First-principles data

## gas-phase dissociative ionization e⁻ + GeMe2Et → GeMeEt + CH3⁺ + 2 e⁻
ωB97M-V//ωB97X-D3(BJ) results
remark: not checked against measurements
Eth (thermochemical, 0 K): 11.75 eV

## O-deficient monoclinic Hf₀.₅Zr₀.₅O₂ (P21/c) with 1.56% of O sites vacant and uncompensated, in-plane lattice fixed to the polar phase's (001) plane at 0% biaxial strain, most stable orientation of this phase, one Hf₁₆Zr₁₆O₆₃ special quasirandom structure
r²SCAN+rVV10 results
average Born effective charge of Hf: 5.23 e
average Born effective charge of Zr: 5.13 e
average Born effective charge of O: -2.63 e

## bare C54-TiSi2(001), Cl atom (bonded to Ti of the surface) of reacted SiCl4 (split into Cl3Si (on Si and Ti) and Cl (on Ti)), coverage 0.64 per nm²
r²SCAN on r²SCAN+rVV10 geometries results
remark: the thin slab distorts; the surface is metastable, as it has a lower form; other products may be lower
net Bader charge of the chlorine atom in the ground state: -0.64 e
atoms-in-molecules (AIM) charge on Cl with the core vacancy present and its charge counted: -0.01 e
adsorbate's uptake of Bader electrons in response to core ionisation (overstates the charge transfer): 0.42

## SrAg2Si2 (I4/mmm), (101) top surface, current along [010], single crystal with fully diffuse surfaces
r²SCAN + a Boltzmann size-effect model results
remark: not checked against measurements; its bulk resistivity comes from a calculation that missed its lab check
295 K resistivity of a square nanowire, 5 nm × 5 nm cross-section: 48.2 uOhm cm
295 K resistivity of a square nanowire, 10 nm × 10 nm cross-section: 29.8 uOhm cm
295 K resistivity of a square nanowire, 20 nm × 20 nm cross-section: 20.5 uOhm cm

## α-cristobalite SiO2(101) with 4.9 single silanols per nm², etch step (*O)3SiF + CH3F(g) → (*O)2SiF2 + *OCH3 (CH3F breaking the Si-O back bond), 1.63 nm² cell
RPBE//r²SCAN+rVV10 results
remark: r2SCAN+rVV10 missed its lab check on barriers
ΔE‡ relative to the adsorbed reactants: 3.05 eV
TS energy relative to isolated reactants: 2.99 eV
activation energy of the reverse reaction: 1.95 eV

## oxygen vacancy (V_O) close to the interface between amorphous HfO₂ and amorphous InGaZn₄O₇, 0.2 Å into the amorphous HfO2 from interface 1, total charge +2, reaction: H in the O vacancy + H on a nearby anion → the vacancy + H2
r²SCAN + transition-state theory with a kT/h prefactor results
remark: one path at one site in one model; not checked against measurements
log10 kf (kf in s⁻¹, ZPE-corrected) at 125 °C: 2.7
log10 kf (kf in s⁻¹, ZPE-corrected) at 400 °C: 7.1
log10(k_reverse [s⁻¹]) at 125 °C, incl. ZPE: -1.4
log10(k_reverse [s⁻¹]) at 400 °C, incl. ZPE: 4.7

## Mo-doped SnO₂ (P42/mnm, 4.17% of Sn sites substituted, 1.1×10²¹ cm⁻³), periodic neutral impurities, r2SCAN lattice of the undoped host, spin-orbit coupling neglected
DFT (r2SCAN) results
remark: not checked against measurements; dopant states pin the Fermi level, so the carrier count is an estimate
magnetic moment per impurity atom: 1.93 μB
local magnetic moment of Mo: 1.61 μB
mag. moment on the atoms bonded to Mo: 0.01 μB

## low-density amorphous InGaZnO₄ (4.75 g/cm³), Zn atom (bonded to 4 O; 3.39 Å from the defect) at an O vacancy holding one H (charge +1; as H on metal; the missing O was bonded to 3 In; nearest metals In at 1.9 Å, In at 2.1 Å, In at 2.1 Å, Zn at 3.2 Å and Zn at 3.4 Å)
DFT (r2SCAN) results
remark: not checked against measurements; a learned potential made the glass; without the cell's charged background, about 0.2 eV higher per unit of positive charge; with the core hole its sign may differ
Zn 1s XPS binding energy shift (initial-state approximation) referenced to the mean of all Zn sites in the defect-free film: -0.03 eV
Zn 1s BE shift (initial state only, same atom, defective minus pristine): 0.07 eV

## amorphous In-Ga-Zn oxide (In:Ga:Zn = 1:3:6), O atom (of a hydroxyl; neighbours Ga at 1.91 Å (which has 5 O), In at 2.23 Å (6 O), Zn at 2.24 Å (6 O); H at 0.994 Å; 0.99 Å from the defect) at interstitial H (charge +1; as a hydroxyl; nearest metals Ga at 2.3 Å, Zn at 2.5 Å, In at 2.6 Å, In at 2.9 Å and Ga at 2.9 Å), 1 eV broadening, energy scale calibrated to ZnO's measured peak
r²SCAN with a full core hole results
remark: not checked against measurements; a learned potential made the glass
cross section at the 1st of 2 maxima in the O K-edge NEXAFS spectrum: 1.04 Mb
O K-edge XANES peak height (absolute cross section, 2nd of 2 peaks): 1.40 Mb

## an interstitial H2 molecule in amorphous In-Zn oxide (In:Zn = 2:1), mean over sites beside voids
HISS + transition-state theory with r²SCAN prefactors results
remark: a learned potential made the glass; not checked against measurements; only 4 of 8 sites gave a value
log10 of the lowest-energy-barrier H₂ hop rate per second at 100 °C (charge 0): 0.2
log10 of the lowest-energy-barrier H₂ hop rate per second at 250 °C (charge 0): 3.7
log10 of the lowest-energy-barrier H₂ hop rate per second at 400 °C (charge 0): 5.6

## β-Si3N4 (P63/m), Pt on Si's site
DFT (r2SCAN) results
remark: this charge state isn't settled
Q_Bader(Pt), q = 0: 1.07 e
Q_Bader(Pt), q = -1: 0.88 e
Q_Bader(Pt), q = -2: 0.53 e

## otherwise Cl-passivated Si(001)-(2 × 1) surface, reaction GeH2(g) → GeH2* (addition to dangling bonds; the Ge atom bridges the two sites) at the two atoms of one dimer (bare Si and bare Si), 2.36 nm² supercell
HSE06-D3(BJ)//r²SCAN+rVV10 results
remark: its k-points omit Γ, so the gap may be too wide
calculated thin-slab Eg including surface states prior to reaction: 1.56 eV
slab HOMO energy vs. vacuum before reaction: -6.32 eV
vacuum-referenced LUMO level of the slab prior to the reaction: -4.76 eV
calculated E_LUMO − E_HOMO of the thin slab with the products on the surface (surface states counted): 2.13 eV

## Bi₂GaLa (#191), structure optimized with r2SCAN
hybrid DFT (HSE06) results
remark: without dispersion, so weakly bound layers or chains may lie too far apart
specific Sharvin conductance, (0001) plane: 0.322 ×10¹⁵ S/m²
specific Sharvin conductance, (10-10) plane: 0.173 ×10¹⁵ S/m²
specific Sharvin conductance, (11-20) plane: 0.172 ×10¹⁵ S/m²
specific Sharvin conductance, (10-11) plane: 0.307 ×10¹⁵ S/m²

## gaseous InMe(CF3), name: methyl(trifluoromethyl)indium
ωB97X-D3(BJ) results
zero point energy (ZPE): 1.303 eV

## H-decorated O vacancy near the interface of amorphous HfO₂ on amorphous In₃GaZn₂O₈, depth in a-HfO₂ = 0.1 Å, relative to interface 1
hybrid DFT (HSE06) results
remark: one site in one model; a lower structure may be missing; the passivant doesn't stay bonded at the defect; binding against interstitial H probably comes from the glass's unlike sites, not an attraction; includes a wider rearrangement of the stack; not checked against measurements
hydrogen binding energy with respect to interstitial H 5.6 Å into amorphous HfO₂ (positive = bound), Fermi level in the middle of the amorphous In₃GaZn₂O₈ band gap: 0.93 eV

## copper (#225), carbon interstitial, preferred site, C with 6 Cu nearest neighbors, CH₄ as C source and H₂ as by-product
r²SCAN+rVV10 on rescaled r²SCAN geometries results
remark: the same calculation in r2SCAN missed its lab check on heats of solution
solution energy without ZPE correction: 3.88 eV
dissolution energy with r2SCAN zero-point correction: 3.32 eV

## RuCl(CO)* dissociation to RuCl* and CO* on the Al-terminated RuAl(100) surface at a precoverage of 5.6 I nm⁻², surface cell area 1.07 nm²
optB88-vdW//rev-vdW-DF2 results
remark: this method puts whole depositions too far uphill; the surface itself rearranges
reaction energy with each species adsorbed separately: 0.99 eV

## Ga-Zn-O in the amorphous phase (Ga:Zn at. ratio 1:5), O atom (neighbours Zn at 1.91 Å (which has 4 O), Zn at 1.96 Å (4 O), Zn at 2.01 Å (4 O), Zn at 2.02 Å (4 O); 3.06 Å from the defect) at an O vacancy (charge +1; the missing O was bonded to 4 Zn; nearest metals Zn at 2.0 Å, Zn at 2.0 Å, Zn at 2.1 Å, Zn at 2.2 Å and Zn at 2.8 Å)
LAK on r²SCAN geometries results
remark: a learned potential made the glass; it may ionize in a larger cell; this form is never the stable one in HSE06
spin-up minus spin-down s-electron count in the atomic PAW sphere: 0.006 electrons
np↑ − np↓ within the atomic PAW sphere: 0.035 electrons

## dissociation of H from adsorbed AlH₂(N(CH₃)₂), leaving AlH(N(CH₃)₂)* with H* also adsorbed, on the Al/Sc-terminated (111) facet of Al₃Sc
RPBE//rev-vdW-DF2 results
remark: this method puts whole depositions too far uphill
reaction energy with each species adsorbed separately: -0.16 eV

## Sn-doped InGaZnO₄ (R3m, 4% of In sites, 4.9×10²⁰ cm⁻³), crystal with separate Ga and Zn layers, neutral dopants in a periodic supercell, undoped r2SCAN lattice parameters, without SOC
DFT (r2SCAN) results
remark: the same calculation in HSE06 missed its lab check
calculated change in the gap between the host-like VBM and CBM on doping: -0.054 eV

## acac* + CH₃OH* → Hacac* + CH₃O* on Rh(111), Hacac: acetylacetone (enol), acac: acetylacetonate
optB88-vdW//rev-vdW-DF2 results
remark: not checked against measurements
reaction energy with each species adsorbed separately: -0.05 eV

## *Al(CH₃)Cl₂ → *AlCl₂ + *CH₃ on the Al-terminated (110) facet of Al₃Ti
RPBE//rev-vdW-DF2 results
remark: this method puts whole depositions too far uphill
reaction energy with each species adsorbed separately: 0.28 eV

## substrate-free HfO₂ film 4 cation layers thick, cut parallel to the (110) plane of the tetragonal P42/nmc crystal, both surfaces with 2 × (2 F in place of one O) per 26 Å² cell each, indexed to a 3.6 Å × 3.6 Å × 5.2 Å cell
r²SCAN+rVV10 results
remark: not checked against measurements; the film left that phase as it relaxed, and what it became depends on the search; the k-mesh can miss a band edge
mean ionization potential (IP) of the top and bottom surfaces: 7.71 eV
mean of the top- and bottom-surface EAs: 2.94 eV
calculated energy gap (counting any surface states): 4.77 eV

## Ir(PF₃)(a) → Ir(a) + PF₃(a) on the IrAl(110) surface terminated by both Al and Ir
harmonic transition-state theory on rev-vdW-DF2 results
remark: this method missed its lab check on barriers; no saddle, as the path falls straight to the products
log10 of the forward rate coefficient in s⁻¹ at 200 °C: 0.7
log10 of the forward rate coefficient in s⁻¹ at 300 °C: 2.7
log10 of the forward rate coefficient in s⁻¹ at 400 °C: 4.1
log10 kb (s⁻¹ per site, unit coverages) at 300 °C: 3.2

## O_i in a-In-Zn-O (In:Zn = 5:1), where, in charge state 0, a peroxide bond joins an O with 2.12 and 2.19 Å bonds to In and an O with 2.18 and 2.42 Å bonds to In, EF at the conduction band bottom, referenced to half the energy of O₂
hybrid DFT (HSE06) results
remark: a learned potential made the glass; not checked against measurements, and a related check on crystals missed; one site in one model
E_form, charge state 0: 0.74 eV
E_form, charge state -2: 0.29 eV

## monoclinic diarsenic triselenide, hafnium incorporated on the arsenic sublattice, 4e site, 3 × Se at avg. 2.42 Å, all Δμ = 0 vs. the pure elements
hybrid DFT (HSE06) results
remark: a hybrid suits this metal reservoir poorly; not checked against measurements
formation energy (EF = Eg/2): -2.24 eV
most stable charge state with the Fermi level at midgap: 1 e
defect formation energy of the +1 charge state for EF at the valence band edge: -3.27 eV
defect formation energy of the 0 charge state for EF at the valence band edge: -1.85 eV
defect formation energy of the -1 charge state for EF at the valence band edge: -0.23 eV
defect formation energy of the -2 charge state for EF at the valence band edge: 1.58 eV

## Si₂H₆* → SiH₃SiH₂* + H* on Si-precovered Ni/Si-terminated NiSi(111) (2.6 Si/nm²), surface cell area 1.16 nm²
harmonic transition-state theory on RPBE//rev-vdW-DF2 results
log10 kb (s⁻¹ per site, unit coverages) at 300 °C: 1.3
log₁₀ of the surface reaction probability per collision from the gas phase at 300 °C: -10.0

## gaseous CH2FC
ωB97M-V//ωB97X-D3(BJ) results
remark: not checked against measurements
adiabatic ionization energy (AIE) including structural rearrangement of the cation: 6.50 eV

## gaseous ZrC8H24N4 in the saturated vapor over solid Zr2(NMe2)8, molecular crystal, space group C2/c, 2 formula units per primitive cell, hypothetical packing copied from the Hf analogue
r²SCAN+rVV10//rev-vdW-DF2 results
remark: the same calculation in rev-vdW-DF2 missed its lab check on differences between like compounds; melting and decomposition are ignored; a very soft mode may overstate the entropy and pressure
mole fraction in the saturated vapor at a total pressure of 1 Torr: 1

## Ga-Zn-O in the amorphous phase (Ga:Zn at. ratio 2:1), O atom (bonded to 2 Ga and 1 Zn; 2.44 Å from the defect) at interstitial H (charge -1; as a hydroxyl; nearest metals Ga at 2.5 Å, Ga at 2.5 Å, Zn at 2.6 Å, Zn at 2.7 Å and Ga at 3.1 Å)
DFT (r2SCAN) results
remark: not checked against measurements; a learned potential made the glass; metals trap two of the electrons, and in HSE06 such forms are almost never as stable as charge +1; includes a lasting rearrangement of the glass; without the cell's charged background, about 0.2 eV higher per unit of positive charge; with the core hole its sign may differ
O 1s XPS binding energy shift (initial-state approximation) referenced to the mean of all O sites in the defect-free film: -0.53 eV
O 1s BE shift (initial state only, same atom, defective minus pristine): -0.54 eV

## the reaction Mo(CH2CHCH2)(Cp)* → Mo(CH2CHCH2)* + (Cp)* on Mo(321)
rev-vdW-DF2 results
remark: this method missed its lab check; the barrier may be too low, as DFT didn't follow the whole path; the barrier may be far too high, as the path may not begin at the reactant's lowest pose
Ea from the adsorbed reactant: 0.97 eV

## aqueous-phase conversion of [Cr(H₂O)₆]³⁺ to [Cr(C₂O₄)(H₂O)₄]⁺ by uptake of C₂O₄²⁻ and loss of 2 H₂O, ligand, in any protonation state: oxalate
ωB97M-V/SMD//B3LYP-D4 with no outer waters results
remark: this method missed its lab check; the method's mean absolute error on like measurements is 8.1 log units
log10 of the complex formation constant at 25 °C: 26.1
standard-state reaction Gibbs free energy (25 °C): -149.1 kJ mol⁻¹